Q: What does r2SCAN give for Zr6IrBi2 (P-62m)?
A: The unsigned quadrupole coupling constant (QCC) of Bi is 18.6 MHz and the highest pure quadrupole resonance frequency of bismuth is 3.10 MHz.

Task: estimate the r2SCAN+SOC result for Ga2Zn2O5 (R3m, No. 160).
Answer: intrinsic Seebeck coefficient at 900 K -762 μV/K

Q: What does r2SCAN give for Ir-193 Moessbauer spectrometry of SnIr6La12 (Im-3, No. 204)?
A: The Mössbauer quadrupole splitting of iridium is 4.80 mm/s, the EFG tensor eigenvalue Vzz for Ir is 29.7 ×10²¹ V/m² and the EFG asymmetry parameter η at the Ir site is 0.53.

Task: estimate the r2SCAN+rVV10 result for a Sb(0001)/VB(111) stack.
Answer: Wad (capped at 2γ_metal) 0.45 J m-2

Task: estimate the r2SCAN with HSE06 band edges result for Ho on the Cu site in NbCuO3 (P21/c, No. 14) (remark: further charges may be stable; 4f levels left out).
Answer: ε(+1/0) − Ev 1.81 eV

Task: estimate the r2SCAN result for Au3SbS3 (R3c, No. 161).
Answer: EFG tensor eigenvalue Vzz for Au -48.0 ×10²¹ V/m², EFG asymmetry parameter η at the Au site 0.24, unsigned quadrupole coupling constant (QCC) of Au 635 MHz and highest pure quadrupole resonance frequency of gold 320 MHz

Task: estimate the r2SCAN result for BaNb2O11P2 (R-3c, No. 167).
Answer: hole Fröhlich coupling constant 7.57

Task: estimate the r2SCAN+rVV10 and r2SCAN result for chalcopyrite AlCuTe2.
Answer: hole polaron effective mass 0.54 mₑ

Q: What does r2SCAN give for Ge3N4 (I-43d, No. 220) (at 600 K)?
A: The lattice thermal conductivity κL is 38 W m⁻¹ K⁻¹, the phonon thermal conductivity for a grain size of 100 nm is 20 W m⁻¹ K⁻¹ and the thermal diffusivity due to phonons is 12 mm²/s.

Q: What does r2SCAN+SOC give for Ni5FeAs (P4/mmm, No. 123)?
A: The orbital moment μL of Fe for spins parallel to the c axis is 0.054 μB and the Fe orbital moment for magnetization along the a axis is 0.051 μB.

Q: What does DD-RSH-CAM give for Cu vacancy in stannite Cu2HgSiTe4 (I-42m)?
A: The ε(0/-1) − Ev is 0.02 eV and the Ec − ε(0/-1) is 1.09 eV.

Q: What does r2SCAN with HSE06 band edges give for interstitial N in InAlN2 (Pmc21) (remark: further charges may be stable)?
A: The ε(+3/+2) − Ev is 0.02 eV, the Ec − ε(+3/+2) is 2.48 eV and the ε(+2/+1) − Ev is 0.58 eV.

Q: What does r2SCAN give for Ti2Y2Ge2N (I4/mmm, No. 139)?
A: The modulus of rigidity is 72.2 GPa, the modulus of elasticity is 178 GPa, the Poisson coefficient is 0.23 and the universal anisotropy factor AU is 0.24.

Task: estimate the r2SCAN+SOC result for Sn2Pd9V (P4/mmm, No. 123).
Answer: magnetocrystalline anisotropy constant -0.11 MJ/m³ and MAE -0.12 meV per magnetic atom

Task: estimate the r2SCAN+rVV10 with HSE06 band edges result for Fm-3m MgO(100) on I4/mmm Bi2O2Te(103) (remark: this method missed its lab check).
Answer: barrier height for electrons going from Bi2O2Te to MgO 4.61 eV

Q: What does r2SCAN+SOC give for VBeKTe3 (P21/m, No. 11)?
A: The mL(V) with the spin axis along [1 0 0.69] is -0.003 μB.